{"formula": "La2RuOs3", "sg": "R-3m", "xc": "r2SCAN+rVV10", "remark": "the magnetic order is undecided", "magnetic moment [μB per atom]": 0.12}
{"formula": "Cs2TlCuVTe4", "sg": "P212121", "xc": "DFT (r2SCAN)", "degree of cancellation of the positive thermal expansivity contribution by negative-γ phonon modes at T = 300 K (r2SCAN meta-GGA) [%]": 0.00}
{"formula": "LiAlSi7P2", "sg": "P2_1/m", "case": "temperature: 300", "xc": "Boltzmann equation in PET-MAD, on a structure that the potential relaxed and DFT didn't", "directionally averaged lattice contribution to the thermal conductivity at 300 K (MLFF + BTE) [W/m-K]": 3.59, "maximum directional lattice thermal conductivity κ_lat at T = 300 K (BTE with MLIP force constants) [W/m-K]": 4.98, "Boltzmann-transport lattice thermal conductivity κ_l along the poorest-conducting direction at 300 K from a machine-learned force field [W/m-K]": 1.27, "ratio of κ_L along the most conductive direction to that along the least conductive at 300 K (Boltzmann transport, ML interatomic potential)": 3.92, "isotopically pure mean κ_L at 300 K (MLIP, BTE) [W/m-K]": 3.67, "avg. phonon linewidth/frequency (300 K, BTE, ML potential) [%]": 3.74}
{"formula": "CaNd3Te4", "sg": "I4/mmm", "xc": "DFT (r2SCAN)", "average volume per atom [Å³/atom]": 32.1}
{"formula": "ordered Hf1.5Ti2.5N5", "sg": "C2/m", "xc": "DFT (r2SCAN)", "average volume per atom [Å³/atom]": 10.5}
{"formula": "Ce3N4", "sg": "I-43d", "case": "treated as non-magnetic", "xc": "DFT (r2SCAN)", "average volume per atom [Å³/atom]": 14.6}
{"formula": "UNiC2", "sg": "P4/nmm", "xc": "DFT (r2SCAN)", "min(E_non-FM) − E_FM [meV per magnetic atom]": 10}
{"formula": "RuPtP6", "sg": "Pn-3", "xc": "r2SCAN+rVV10", "average volume per atom [Å³/atom]": 16.3}
{"formula": "Zn5Se3Cl4", "sg": "C2/m", "xc": "hybrid DFT (HSE06)", "computed band-gap energy [eV]": 3.28}
{"formula": "BaThFe6Ir2Sb24", "sg": "R-3", "case": "(3-1-24) facet, treated as non-magnetic", "xc": "DFT (r2SCAN)", "remark": "may be polar", "specific surface energy [J/m2]": 1.03}
{"formula": "RbBiF4", "sg": "Pnma", "xc": "DFT (r2SCAN)", "magnetic moment [μB per atom]": 0.00}
{"formula": "HfGe2O6", "sg": "P4_2/mnm", "xc": "hybrid DFT (HSE06)", "computed band-gap energy [eV]": 4.46}